Computed values

Within r2SCAN+rVV10, a freestanding HfO2 membrane with (111) faces and 6 cation layers, derived from the monoclinic P21/c polymorph (clean surfaces, 2 Y substituting for Hf and 1 O vacancy per 49 Å² cell, dopants in the surface cation layer) (remark: not checked against measurements; the k-mesh can miss a band edge) is found to have an ionization potential (IP) at the face nearest the dopants of 6.67 eV, a VBM depth below the far-side vacuum level of 6.98 eV, an electron affinity E_ea of the film face nearer the dopant atoms of 2.35 eV, an electron affinity (EA) at the face farther from the dopants of 2.66 eV and a theoretical electronic band gap (counting any surface states) of 4.32 eV.

Within one-shot HSE06 on r2SCAN+rVV10 orbitals and geometries, an antipolar Pbca Hf0.5Zr0.5O2 (010) slab in vacuum (6 cation layers) (indexed with a = 10.0 Å, b = 5.2 Å, c = 5.1 Å, Hf and Zr on alternating planes, each surface with 2 × (2 F in place of one O) per 51 Å²) (remark: not checked against measurements; the k-mesh can miss a band edge) is found to have a depth of the valence band maximum below the higher of the two surface vacuum levels of 9.00 eV, an ionization energy of the surface with the lower vacuum level of 8.83 eV, an electron affinity χ on the side with the higher vacuum level of 3.45 eV, an EA (lower-vacuum-level face) of 3.27 eV and a theoretical electronic band gap (counting any surface states) of 5.56 eV.

an antipolar Pbca HfO2 (210) slab in vacuum (8 cation layers) (reference cell for hkl: 10.0 × 5.2 × 5.0 Å, adsorbate loading per face: 3 H2O per 73 Å²) was studied in r2SCAN+rVV10 (remark: the same calculation in HSE06 missed its lab check; sensitive to the arrangement of H; the k-mesh can miss a band edge), where its E_vac − E_VBM(bulk) averaged over both surfaces equals 6.75 eV.

Within r2SCAN+rVV10, a free-standing (0001) film of 8 cation layers cut from hexagonal (P-3m1) La2O3 (indexed on a 3.9 × 3.9 × 6.1 Å cell, bare) (remark: not checked against measurements; the k-mesh can miss a band edge) is found to have an ionisation potential averaged over the two faces of 5.70 eV, an E_vac − E_CBM averaged over both faces of 1.36 eV and a theoretical electronic band gap (counting any surface states) of 4.34 eV.

Within r2SCAN+rVV10, a freestanding ZrO2 membrane with (001) faces and 6 cation layers, derived from the monoclinic P21/c polymorph (N-doped on O sites in a 2×1 cell, 2 N and 1 O vacancy per 54 Å² cell, bare, dopants in the second cation layer) (remark: not checked against measurements; includes a move of the O vacancy to the surface; the k-mesh can miss a band edge) is found to have an ionization potential (IP) at the face nearest the dopants of 6.52 eV, a VBM depth below the far-side vacuum level of 7.77 eV, an electron affinity E_ea of the film face nearer the dopant atoms of 2.69 eV, an electron affinity (EA) at the face farther from the dopants of 3.94 eV and a theoretical electronic band gap (counting any surface states) of 3.83 eV.